Calculated properties

1. Fe2Bi3SbF16 [Cm]: hybrid DFT (HSE06) volume 15.1 Å³ per atom
2. Ta2MoN3 [Pmc21]: PET-MAD-S 1.6 (machine-learned potential) volume 11.2 Å³ per atom